Within r²SCAN+D3(BJ), a neutral Fr vacancy in Fr2AgSbCl6 (space group Fm-3m) (30-atom cell, from the pure elements) is found to have an energy of formation of 4.6 eV.
The (001) surface of MnB (space group Cmcm) (4.4 Å film) was studied in DFT (r2SCAN), where its surface energy σ equals 3.0 J/m^2.
A lead atom occupying a titanium lattice site (next to 6 N) in Ti5Al2CN2 (space group R-3m, #166) (1 in every 20 substituted) was studied in r²SCAN+rVV10+SOC, where its electronic density of states near the Fermi level (within about 0.4 eV) equals 0.430 states/eV per atom.
Within vdW-DF2, the (001) surface of Pt3AgCu8 (space group C2/m) (19.2 Å film) (remark: doubtful: it includes the strain energy of another functional's geometry) is found to have a surface energy σ of 0.8 J/m^2.
the (100) Fe4Co3Pd surface (space group I4/mmm, #139) (9.6 Å thick film) was studied in DFT-PBEsol, where its surface energy σ equals 2.5 J/m^2.
Within DFT-PBEsol, a (001) slab of Fe5Co6Al (approximately 12 Å thick, {110} in cubic notation, with iridium replacing the outermost cobalt) is found to have a mean nearest-neighbour (NN) spacing of 2.424 Å, a thickness between the outermost atoms of 10.45 Å and a minimum distance d_min from a substitution site to any atom in the rest of the slab of 2.435 Å.
the (100) Mg2ZnO3 surface (space group Cmc21, #36) (14.7 Å thick film) was studied in TASK, where its conduction band minimum below the vacuum level equals 0.9 eV.
TaW3Co6 (space group P1, #1) was studied in DFT (r2SCAN), where its electronic density of states near the Fermi level (within about 0.4 eV) equals 0.799 states/eV per atom and its alloy formation enthalpy from the Fdd2 parent compounds Ta2Co3 and W2Co3 equals -1.256 meV per atom.
Ba8N4BrClI2 (space group P2/m) was studied in GLLB-SC, where its computed energy gap equals 2.7 eV.
Sr2TiMoO6 (space group P4/mmm, #123) was studied in hybrid DFT (HSE06) (remark: doubtful: a missing or small moment may come from starting with too little spin, or none), where its V/N equals 12 A^3/atom.
Ca2AgAu3Ge2S8 (space group P2, #3) was studied in BLYP (remark: doubtful: it includes the strain energy of another functional's geometry), where its E_f equals -0.7 eV/atom.
A two-dimensional structure of Hf3TiSe8 (space group R-3m, #166) (N = 2 layers) was studied in HSE06+D3, where its computed smallest direct gap equals 0.804 eV.